β-iron(II) molybdate (C2/m, monoclinic) by r2SCAN+U with independent particles and r2SCAN+U's gap -> variation of the optical absorption onset with polarisation 0.19 eV, IPA optical dielectric constant 4.87, optical absorption coefficient α at 589 nm 1.33 per μm, photovoltaic efficiency limit for an absorber thickness of 50 nm 6.9 %
Gd2Mo4O15 (P21/c), gap: own, wavelength: 589, thickness: 30 by r2SCAN+U with independent particles and r2SCAN+U's gap -> variation of the optical absorption onset with polarisation 0.04 eV, optical absorption coefficient α at 589 nm 0.00 per μm, photovoltaic efficiency limit for an absorber thickness of 30 nm 0.19 %, IPA optical dielectric constant 4.35, Abbe number 16.9
Cd2BaP2 (P-3m1, trigonal) by r2SCAN with independent particles and HSE06's gap -> variation of the optical absorption onset with polarisation 0.11 eV, IPA optical dielectric constant 9.85
hexagonal GaYO3 (P63cm, hexagonal), gap: HSE06, wavelength: 589, thickness: 500 by r2SCAN with independent particles and HSE06's gap -> variation of the optical absorption onset with polarisation 0.14 eV, optical absorption coefficient α at 589 nm 0.00 per μm, photovoltaic efficiency limit for an absorber thickness of 500 nm 0.0 %, IPA optical dielectric constant 3.64, Abbe number 43.3
BeCd4Te5 (I-4, tetragonal) by r2SCAN with independent particles and G0W0's gap -> variation of the optical absorption onset with polarisation 0.02 eV, IPA optical dielectric constant 6.88, optical absorption coefficient α at 589 nm 0.00 per μm
SrBa2TeO6 (R-3, rhombohedral), gap: HSE06, wavelength: 180, thickness: 500 by r2SCAN with independent particles and HSE06's gap -> variation of the optical absorption onset with polarisation 0.02 eV, optical absorption coefficient α at 180 nm 26.52 per μm, photovoltaic efficiency limit for an absorber thickness of 500 nm 0.0 %, IPA optical dielectric constant 3.49, Abbe number 47.5
CuYBaS3 (Cmcm, orthorhombic), gap: HSE06, wavelength: 589, thickness: 500 by r2SCAN with independent particles and HSE06's gap -> variation of the optical absorption onset with polarisation 0.46 eV, optical absorption coefficient α at 589 nm 0.00 per μm, photovoltaic efficiency limit for an absorber thickness of 500 nm 5.7 %, IPA optical dielectric constant 5.76
2H-copper scandium oxide, gap: HSE06, wavelength: 589, thickness: 500 by r2SCAN with independent particles and HSE06's gap -> variation of the optical absorption onset with polarisation 0.18 eV, optical absorption coefficient α at 589 nm 0.00 per μm, photovoltaic efficiency limit for an absorber thickness of 500 nm 0.4 %, IPA optical dielectric constant 4.82, Abbe number 14.9
rutile stannic oxide, gap: G0W0, wavelength: 193, thickness: 500 by r2SCAN with independent particles and G0W0's gap -> variation of the optical absorption onset with polarisation 0.65 eV, optical absorption coefficient α at 193 nm 19.47 per μm, photovoltaic efficiency limit for an absorber thickness of 500 nm 0.0 %, IPA optical dielectric constant 3.63, Abbe number 38.0 [measured: electronic permittivity = 4 (rutile, directional average)]
Mg2Na3SbS6 (C2/m, monoclinic), gap: HSE06, wavelength: 225, thickness: 500 by r2SCAN with independent particles and HSE06's gap -> variation of the optical absorption onset with polarisation 0.13 eV, optical absorption coefficient α at 225 nm 25.07 per μm, photovoltaic efficiency limit for an absorber thickness of 500 nm 13.7 %, IPA optical dielectric constant 5.20
1:2 ordered perovskite barium magnesium tantalate, gap: HSE06, wavelength: 589, thickness: 500 by r2SCAN with independent particles and HSE06's gap -> variation of the optical absorption onset with polarisation 0.01 eV, optical absorption coefficient α at 589 nm 0.00 per μm, photovoltaic efficiency limit for an absorber thickness of 500 nm 0.0 %, IPA optical dielectric constant 4.14, Abbe number 37.4
orthorhombic GeS2 (Fdd2), gap: HSE06, wavelength: 589, thickness: 500 by r2SCAN with independent particles and HSE06's gap -> variation of the optical absorption onset with polarisation 0.03 eV, optical absorption coefficient α at 589 nm 0.00 per μm, photovoltaic efficiency limit for an absorber thickness of 500 nm 0.7 %, IPA optical dielectric constant 5.18, Abbe number 17.5
B-niobium(V) oxide, gap: own, wavelength: 589, thickness: 500 by r2SCAN with independent particles and r2SCANh's gap -> variation of the optical absorption onset with polarisation 0.24 eV, optical absorption coefficient α at 589 nm 0.00 per μm, photovoltaic efficiency limit for an absorber thickness of 500 nm 0.0 %, IPA optical dielectric constant 5.37, Abbe number 20.5
chalcopyrite SnBeAs2 (I-42d, tetragonal), gap: own, wavelength: 2000, thickness: 500 by r2SCAN with independent particles and r2SCANh's gap -> variation of the optical absorption onset with polarisation 0.11 eV, optical absorption coefficient α at 2000 nm 0.00 per μm, photovoltaic efficiency limit for an absorber thickness of 500 nm 17.5 %, IPA optical dielectric constant 10.60
MnGeF6 (Fm-3m), gap: HSE06, wavelength: 193, thickness: 500 by r2SCAN+U with independent particles and HSE06's gap -> variation of the optical absorption onset with polarisation 0.28 eV, optical absorption coefficient α at 193 nm 4.86 per μm, photovoltaic efficiency limit for an absorber thickness of 500 nm 0.0 %, IPA optical dielectric constant 1.98, Abbe number 67.4
Li2BaTe2 (I4/mmm) by r2SCAN+rVV10 with independent particles and HSE06's gap -> variation of the optical absorption onset with polarisation 0.43 eV, IPA optical dielectric constant 5.92, optical absorption coefficient α at 589 nm 0.01 per μm
ZrHf2N4 (Pnma, orthorhombic) by r2SCAN with independent particles and HSE06's gap -> variation of the optical absorption onset with polarisation 0.19 eV, IPA optical dielectric constant 8.32, photovoltaic efficiency limit for an absorber thickness of 500 nm 14.1 %, optical absorption coefficient α at 589 nm 0.07 per μm
K2HgGeTe4 (I-42m) by r2SCAN with independent particles and HSE06's gap -> variation of the optical absorption onset with polarisation 0.44 eV, IPA optical dielectric constant 7.42, photovoltaic efficiency limit for an absorber thickness of 30 nm 7.9 %, optical absorption coefficient α at 589 nm 9.33 per μm
Al2MoO6 (P42/mnm) by r2SCAN with independent particles and G0W0's gap -> variation of the optical absorption onset with polarisation 0.37 eV, IPA optical dielectric constant 5.17, photovoltaic efficiency limit for an absorber thickness of 500 nm 1.8 %, optical absorption coefficient α at 589 nm 0.00 per μm
W3Sr5O14 (Cc, monoclinic), gap: HSE06, wavelength: 532, thickness: 500 by r2SCAN with independent particles and HSE06's gap -> variation of the optical absorption onset with polarisation 0.14 eV, optical absorption coefficient α at 532 nm 0.00 per μm, photovoltaic efficiency limit for an absorber thickness of 500 nm 0.0 %, IPA optical dielectric constant 4.11, Abbe number 26.0
Al2SiTe (C2/m, monoclinic) by r2SCAN+rVV10 with independent particles and HSE06's gap -> variation of the optical absorption onset with polarisation 0.56 eV, IPA optical dielectric constant 10.26, photovoltaic efficiency limit for an absorber thickness of 500 nm 6.4 %, optical absorption coefficient α at 589 nm 2.55 per μm
Ba2La2Se5 (Cmce) by r2SCAN with independent particles and HSE06's gap -> variation of the optical absorption onset with polarisation 0.68 eV, IPA optical dielectric constant 6.38, photovoltaic efficiency limit for an absorber thickness of 500 nm 14.1 %, optical absorption coefficient α at 589 nm 0.00 per μm
Ge4SeS3 (P-1, triclinic), gap: HSE06, wavelength: 589, thickness: 500 by r2SCAN+rVV10 with independent particles and HSE06's gap -> variation of the optical absorption onset with polarisation 0.66 eV, optical absorption coefficient α at 589 nm 1.12 per μm, photovoltaic efficiency limit for an absorber thickness of 500 nm 20.6 %, IPA optical dielectric constant 10.93
Cu2B2SeS3 (C2), gap: HSE06, wavelength: 589, thickness: 500 by r2SCAN+rVV10 with independent particles and HSE06's gap -> variation of the optical absorption onset with polarisation 0.22 eV, optical absorption coefficient α at 589 nm 0.00 per μm, photovoltaic efficiency limit for an absorber thickness of 500 nm 2.4 %, IPA optical dielectric constant 7.49